Calculated properties

formula & space group & case & experiment & functional & result \\
\hline
TaPt2Si3 & Pmc21, #26 & - & - & r2SCAN & lattice constant a 3.559 Å; lattice constant b 9.333 Å; lattice constant c 5.508 Å; density 11.89 g/cm³; mean distance to the nearest neighbour 2.455 Å; shortest distance between two atoms 2.416 Å \\
Pb2SeTe & Pmn21 & Cl substituting for Te, 1 in 8 & - & PBEsol & lattice constant a 4.411 Å; lattice constant b 12.57 Å; lattice constant c 4.436 Å; mean distance from the doped site to its 6 nearest neighbours 3.180 Å; change in volume per atom -0.859 % \\
ZnAlAsSe & R3m, #160 & - & - & r2SCAN & lattice constant a 4.009 Å; lattice constant c 19.63 Å \\
ScPdNiSi3 & C2/m, #12 & silver at the palladium position (AgPd), 1 in 8 & - & r2SCAN & lattice constant a 5.458 Å; lattice constant b 5.455 Å; lattice constant c 12.41 Å; mean distance from the doped site to its 8 nearest neighbours 2.624 Å; change in volume per atom 0.539 % \\
In2Ga3AsSb4 & Cm, #8 & - & - & r2SCAN & lattice constant a 7.609 Å; lattice constant b 4.393 Å; lattice constant c 18.14 Å \\
SrPdZnGa2 & I-4m2, #119 & - & - & r2SCAN & lattice constant a 4.428 Å; lattice constant c 10.30 Å \\
Ca2Mg3Ag & P63/mmc & Pb substituting for Ag, 1 in 6 & - & r2SCAN & lattice constant a 6.104 Å; lattice constant c 9.740 Å; mean distance from the doped site to its 6 nearest neighbours 3.095 Å; change in volume per atom 0.919 % \\
NiCuIn4 & - & (101) film, about 7 Å thick ({111} on the underlying cubic axes) & - & PBEsol & lattice constant a 4.364 Å; lattice constant b 7.589 Å; mean distance to the nearest neighbour 2.647 Å; height between the outermost atoms 5.444 Å \\
Ba2PdZn4Ge3 & C222, #21 & copper at the zinc position (CuZn) (site 3 of 3), 1 in 12 & - & r2SCAN & lattice constant a 6.307 Å; lattice constant b 6.346 Å; lattice constant c 10.58 Å; mean distance from the doped site to its 5 nearest neighbours 2.520 Å; change in volume per atom -0.495 % \\
ScCoC2 & P4/nmm, #129 & - & a = 3.334, c = 7.292 Å (PbFCl-type or UCoC2-type structure) & r2SCAN & lattice constant a 3.339 Å; lattice constant c 7.173 Å; density 5.313 g/cm³; mean distance to the nearest neighbour 1.754 Å; shortest distance between two atoms 1.412 Å \\
Pb2CdSnTe4 & P2/m, #10 & - & - & r2SCAN & lattice constant a 7.778 Å; lattice constant b 4.513 Å; lattice constant c 7.842 Å; β of the conventional cell 109.5 ° \\
Hf2TiPd4As4 & Pm, #6 & - & - & r2SCAN & lattice constant a 6.491 Å; lattice constant b 3.861 Å; lattice constant c 7.662 Å \\